Compound	Space group	System	Method	Remark	Result
SnAu2F8	P-1	sheet, 2 layers	HISS	-	computed E_gap 3.9 eV
Cu3AgPb2Te6	P1	-	AM05	doubtful: it includes the strain energy of another functional's geometry	ΔH_mix relative to Cu2PbTe3 (Imm2) and Ag2PbTe3 (Imm2) 0.313 meV/atom
cubic Nb3Sn	-	Sn-site Ti, 1 in 8	r2SCAN+D3(BJ)	-	substitutional energy 0.5 eV
TaFeGe	P-62m	(10-10) slab, 16.1 Å film	r2SCAN	-	density of states within about 0.2 eV of the Fermi energy 0.597 states/eV per atom; spin polarisation of the electronic states near the Fermi level -6.65 %; maximum site-projected spin moment 2.877 Bohr magnetons
Cd2Hg8S5Se5	Cm	-	HISS	-	computed max. energy gap near E_F 0.761 eV; computed energy gap between occupied and unoccupied states 0.761 eV
Zr2PtSi2Ge	-	(100) surface slab, about 8 Å thick (on the ordered crystal's own axes), with Ti for the outermost Ge	r2SCAN	-	density of states within about 0.2 eV of the Fermi energy 0.506 states/eV per atom; spin polarisation of the electronic states near the Fermi level -6.43 %; maximum site-projected spin moment 1.022 Bohr magnetons
Sc6IrSb2	P-62m	(10-10) slab, 6.6 Å film	PBEsol	-	surface energy 1.2 J/m^2
Ca6GaAu7	P1	middle pair	r2SCAN	-	shortest Ga···Ga pair distance d_min 4.031 angstrom
Hf3Sn2S2Se8	P-3m1	neutral Se-site vacancy (site 4 of 4), 45-atom cell	LDA	doubtful	cell spin magnetic moment 0.120 Bohr magnetons; maximum site-projected spin moment 0.019 Bohr magnetons
TaTe3	P21/m	neutral interstitial Ta, 32-atom cell, Ta-rich	r2SCAN+D3(BJ)-ATM	doubtful: it includes the strain energy of another functional's geometry	E_f 1.2 eV
VPd12	Im-3	Au substituting for Pd, 1 in 24	WC	doubtful: it includes the strain energy of another functional's geometry	substitutional energy 0.0 eV
WFe2Al	P4/mmm	-	SevenNet-0 (machine-learned potential)	-	G_VRH 26.63 GPa; VRH Young's modulus 75.86 GPa; elastic stiffness coefficient c11 161.5 GPa; elastic stiffness coefficient c12 156.8 GPa; elastic stiffness coefficient c13 159.3 GPa; elastic stiffness coefficient c33 295.3 GPa
La2PtZn3Ga4	P-4m2	neutral interstitial Zn, 30-atom cell	PBEsol	-	density of states within about 0.4 eV of the Fermi energy 0.373 states/eV per atom
Y4Cd4AlGa3	Imm2	-	BEEF-vdW	doubtful: it includes the strain energy of another functional's geometry	ΔH_mix relative to YCdAl (P63/mmc) and YCdGa (P63/mmc) -0.471 meV/atom
Hf2Zr3S7Se3	Cm	freestanding sheet, 1 layer	r2SCAN+D3(BJ)	-	heat of formation -1.7 eV per atom
YbGa2Al2	I4/mmm	-	SevenNet-0 (machine-learned potential)	-	volume per atom 20 Å^3/atom